Simulation summary

HISS gives Pt in an interstitial position (Pt$_\text{i}$) in GaN (total magnetic moment 0 μB for q = +2 and 1 μB for q = +1) (remark: such barriers missed their lab check, and real ones can be far lower) a classical barrier for hole capture at charge state +1 (configuration-coordinate diagram) of 0.01 eV and a Marcus barrier for hole capture in charge state +1 of 0.00 eV.

PBE0-D3(BJ) gives the gas-phase reaction WH6 + H2O → WH5(OH) + H2 a magnitude of the imaginary frequency at the transition state of 1194 1/cm, an internuclear distance of the partially broken O-H bond in the activated complex of 1.268 Å, an internuclear distance of the partially broken W-H bond in the activated complex of 1.806 Å, a forming H-H bond length in the transition state of 1.046 Å and a TS W-O bond distance (bond being made) of 2.081 Å.

r²SCAN + dilute-defect thermodynamics gives Pd2Si in P-62m (0.2 at.% excess Si) (remark: this method missed its lab check on diffusion in compounds; a lower path may exist; the crystal distorts easily, so it may depend on the cell) an in-plane (⟂ c) effective diffusion activation energy at 300 °C, Si vacancy mechanism, including formation and migration terms of 4.09 eV, an apparent basal-plane diffusion activation energy at 300 °C, Si antisite–vacancy complex mechanism, formation plus migration of 2.28 eV and an effective activation energy of diffusion perpendicular to the c axis at 300 °C, Si interstitial mechanism, formation and migration included of 3.22 eV.

r²SCAN-D4//ωB97X-D3(BJ) gives the gas-phase ion-pair formation e⁻ + AsMe → As⁻ + CH3⁺ + e⁻ (remark: not checked against measurements) a thermodynamic threshold energy at 0 K of 11.63 eV.

scalar-relativistic r²SCAN gives a pair of neutral Ti and Nb atoms in vacuum (lowest-energy electronic solution found, vs. two non-interacting atoms) (remark: not checked against measurements; r2SCAN's free Ti atom has a configuration that isn't the lowest in CCSD(T)) an interatomic potential at 1.5 Å of 4.925 eV, an interatomic potential at 1.6 Å of 1.074 eV, an interatomic potential at 1.8 Å of -2.061 eV and an interatomic potential at 2 Å of -2.463 eV.

ωB97M(2)//PBE0-D3(BJ) predicts that the gas-phase reaction W(NtBu)2(NMe2)2 + H2 → W(NtBu)2H(NMe2) + HNMe2 (remark: not checked against measurements) has an apparent enthalpy barrier of the single step at 298 K, relative to infinitely separated reactants of 132.4 kJ/mol.

ωB97M-V//ωB97X-D3(BJ) gives the reactant complex of the gas-phase reaction MoO2Br2 + Si(OH)(OSiH3)3 → MoO(OSi(OSiH3)3)(OH)Br2 (singlet; second reactant: a molecular model of a lone silanol; surface modeled: silica) (remark: not checked against measurements) an enthalpy relative to the separated reactants at 298 K of -42.3 kJ/mol.

harmonic transition-state theory on rev-vdW-DF2 gives the CH$_{2}$NH* → CH$_{2}$* + NH* reaction on silicon-terminated PtSi(011) (axes b < a < c) (remark: this method missed its lab check on barriers; the surface itself rearranges) a log10 of the reverse rate coefficient in s⁻¹ per surface site at 300 °C, for unit coverages of the reacting species of 6.0.

DFT-HSE06 gives substitutional technetium on the gallium site in monoclinic Ga₂O₃ (ground-state configuration in each charge state) (remark: the supercell may bias an open shell's anisotropy; not checked against measurements) a ΔE$_{f}$ (q = +2, E$_{F}$ = E$_{VBM}$) at a hydrostatic volume change ΔV/V$_{0}$ = -1.5% of 58 meV, a ΔE$_{f}$ (q = +2, E$_{F}$ = E$_{VBM}$) at a hydrostatic volume change ΔV/V$_{0}$ = +1.5% of -58 meV, a formation energy at -2% (001) biaxial strain relative to the unstrained crystal, charge state +2, Fermi level at the valence band maximum of 62 meV, a formation energy at +2% (001) biaxial strain relative to the unstrained crystal, charge state +2, Fermi level at the valence band maximum of 103 meV, a ΔE^f (q = +2, E$_{F}$ = E$_{v}$, σ ∥ [100], ε = -1%) of -17 meV and a ΔE^f (q = +2, E$_{F}$ = E$_{v}$, σ ∥ [100], ε = +1%) of 19 meV.

r²SCAN+rVV10 gives Ge on Sn's site in free-standing monolayer 1T-SnSe2 (remark: such values missed their lab check) a transition level ε(2+/0) measured from the VBM of -0.24 eV, a transition level ε(2+/0) measured down from the CBM of 1.34 eV and an ε(+2/0) vs. vacuum of -6.58 eV.

BEEF-vdW on rescaled rev-vdW-DF2 geometries gives Ge in place of one Si atom in the top plane of the Ru/Si-terminated CsCl-type RuSi(110) surface (remark: the same calculation in rev-vdW-DF2 missed its lab check on pure metals) a Ge-for-Si substitution energy vs. solid germanium and silicon of 0.04 eV and an energy of segregation from the corresponding site 4.2 Å deep to this site (negative if favorable) of -0.93 eV.

DFT-PBEsol predicts that titanium-doped Hf$_{0.5}$Zr$_{0.5}$O$_{2}$ in the polar Pca2_1 phase, Ti on 6.25% of cation sites (in-plane lattice fixed to the polar phase's (001) plane at +1% biaxial strain, most stable orientation of this phase, one Hf$_{15}$Zr$_{15}$Ti$_{2}$O$_{64}$ special quasirandom structure) (remark: not checked against measurements) has a total energy difference with respect to the Pca2_1 ferroelectric film of -4.3 meV per formula unit.

DLPNO-CCSD(T)/CBS//B3LYP-D4 plus ωB97M-V/SMD solvation with no outer waters and a literature proton hydration energy gives the deprotonation of C$_{3}$H$_{8}$NO$_{2}$S⁺ to C$_{3}$H$_{7}$NO$_{2}$S and H⁺ in aqueous solution (ligand, in any protonation state: L-cysteinate) (remark: the same calculation in ωB97M-V/SMD missed its lab check; the method's mean absolute error on like measurements is 3.2 log units) an acidity constant pK_a at 25 °C of 1.5.

HSE06 ΔSCF on r²SCAN+rVV10 geometries gives an F atom (bonded to Hf, and to Hf of the surface; one of 2 alike) of intact adsorbed HfF4 on hydroxylated monoclinic HfO2(-111), with 2.3 terminal OH and 2.3 bridging OH per nm² (coverage 0.76 per nm²) (remark: its lab check passed, but had no case like this) a F 1s binding energy (referenced to the vacuum level of the adsorbate-free surface, calibrated to one measured line) of 690.51 eV.

rev-vdW-DF2 gives Sn in place of one Ir atom 0.8 Å below the Si-terminated IrSi(011) surface (axes b < a < c, Sn relaxes off the site) (remark: this method missed its lab check on pure metals) a substitutional energy of Sn at the Ir site (reference states: crystalline α-Sn and Ir) of 0.22 eV.

PBE0-D3(BJ)//ωB97X-D3(BJ) gives the gas-phase dissociative electron attachment e⁻ + AlMe2(OMe) → AlMe(OMe)⁻ + CH3 (remark: not checked against measurements) a thermodynamic threshold energy at 0 K of 2.37 eV.